Computed values

| Compound | Symmetry | Theory | Remark | Result |
|---|---|---|---|---|
| CsKPdH₂ (cesium potassium palladium hydride) | I4mm | r2SCAN + SOC | - | band gap Eg including spin-orbit coupling (r2SCAN) 1.35 eV |
| Na₂ZnRhF₇ (sodium zinc rhodium fluoride) | Imma | r²SCAN | - | heat of formation -2.49 eV per atom |
| SrMgSb₂ (strontium magnesium antimonide) | Pnma | r2SCAN+rVV10 | - | optical absorption per unit volume of a small spherical particle in water between 400 and 700 nm 11 μm²/μm³; optical absorption per unit volume of a small spherical particle in water between 700 and 1350 nm 3.8 μm²/μm³ |
| CuGaCr₄S₈ (copper gallium chromium sulfide) | F4̄3m | r²SCAN | - | net magnetic moment μ 0.00 μ_B/atom |
| Rb₃VTe₂Se₂ | Fmm2 | r2SCAN+rVV10 shifted to the HSE06 gap | - | long-wavelength index of refraction 2.33; ε_inf 5.44; n(589 nm) 3.00; Δn (long-wavelength limit) 0.068; birefringence Δn at 589 nm 0.318; direct absorption onset at α = 1 μm⁻¹ 1.74 eV |
| Zr-Cu-Zn compound ZrCu₂Zn | P6₃/mmc | r²SCAN | - | optical absorption per unit volume of a small spherical particle in water between 400 and 700 nm 14 μm²/μm³; optical absorption per unit volume of a small spherical particle in water between 700 and 1350 nm 8.2 μm²/μm³ |
| C₁₅H₉NO₂ | P1̄ | r2SCAN+rVV10 | - | average Bader volume of C 9.7 Å3; average Bader volume of H 6.3 Å3; average Bader volume of O 17.3 Å3; average Bader volume of N 15.6 Å3 |
| Fr₂ZrTe₃ (francium zirconium telluride) | Cmcm | r2SCAN+rVV10 | - | electric field gradient Vzz at Fr 12.7 ×10²¹ V/m²; electric field gradient asymmetry η at the francium nucleus 0.71; electric field gradient Vzz at Zr -3.46 ×10²¹ V/m²; electric field gradient asymmetry η at the zirconium nucleus 0.85; absolute value of eQV_zz/h at the zirconium nucleus 14.7 MHz; Zr NQR frequency ν_NQR (highest line) 3.99 MHz |
| Pd-Ga compound Pd₅Ga | C2/m | r²SCAN | - | mean ε2 over 800–2500 nm (interband only, no Drude term) 43 |
| MgMn₂Se₃ (magnesium manganese selenide) | Immm | r²SCAN | - | band-gap shift per unit pressure -42.4 meV/GPa; calculated band gap volume deformation potential 2.99 eV; calculated derivative of the smallest direct gap with respect to ln V 3.47 eV; logarithmic volume derivative of the magnetic moment 0.16; bulk modulus of elasticity 70.4 GPa |
| Ba₃InNb₂O₉ (barium indium niobium oxide) | P3̄m1 | r²SCAN | - | minimum Nb–O interatomic distance 1.99 Å; minimum In–O interatomic distance 2.16 Å; minimum Ba–O interatomic distance 2.91 Å |
| K₂CdHBr₅ | Cmc2₁ | r2SCAN+rVV10 | - | cell volume per atom 28.1 Å^3/atom |
| YbTi(PO₄)₂ | C2/m | r2SCAN+U | - | DOS spin polarization at EF -100 % |
| Ti-Sn-Bi compound Ti₆SnBi₂ | P6̄2m | r²SCAN | - | electronic density of states N(EF) with SO coupling 0.39 per eV per atom |
| Ni-In-Ga compound Ni₄In₃Ga₂ | C2/m | r²SCAN | - | average Bader volume of Ni 14.1 Å3; average Bader volume of In 18.9 Å3; average Bader volume of Ga 14.4 Å3 |
| Tl₅Nb₂S₄Br₉ | Immm | r2SCAN+rVV10 | - | elastic modulus c44 20.1 GPa; elastic modulus c55 5.5 GPa; elastic modulus c66 7.8 GPa |
| C₁₃H₉Cl₂N₅ | P1̄ | HSE06 | - | calculated smallest direct gap 4.21 eV; calculated band gap with SOC 4.14 eV |
| Sc2MgAu2 | P4/mbm | r²SCAN | - | Sc 3d PDOS per atom integrated over occupied states 1.9; centre of gravity of the occupied Sc 3d states with respect to the Fermi energy -2.09 eV; Au 5d PDOS per atom integrated over occupied states 9.6; centre of gravity of the occupied Au 5d states with respect to the Fermi energy -5.27 eV |
| CsTaB₂O₆ | Pmn2₁ | r²SCAN | - | VB1–VB2 splitting 0.00 eV |
| Ca₂Co₃Ir₂B₄ (calcium cobalt iridium boride) | Fmmm | r²SCAN | metallic, and in good metals electrons carry most of the heat | B/G 1.54; speed of longitudinal sound waves 6.14 km s⁻¹; speed of sound (transverse waves) 3.63 km s⁻¹; vm 4.02 km s⁻¹; Debye temperature θD 520 K; minimum lattice contribution to the thermal conductivity 1.4 W/(m·K) |
| Fe2P-type Pt2Ge | P-62m | r²SCAN | - | plasma frequency 4.26 eV; RMS Fermi velocity 7.50 ×10⁵ m/s; product of resistivity and mean free path 20.9 ×10⁻¹⁶ Ω m²; lowest free-carrier plasma energy 3.77 eV; maximum plasma frequency 5.10 eV; best-axis ρλ 14.6 ×10⁻¹⁶ Ω m² |
| Rb2TeI4 | I4/mmm | r2SCAN+rVV10 | - | electron effective mass 0.51 m0 |
| La₂MgNbO₆ (lanthanum magnesium niobium oxide) | P2₁/c | r²SCAN | - | net magnetic moment μ 0.10 μ_B/atom |
| Ag-Al compound Ag₇Al₃ | Pmm2 | r²SCAN | - | ε1 at 633 nm -25; imaginary permittivity ε″ at 633 nm 21 |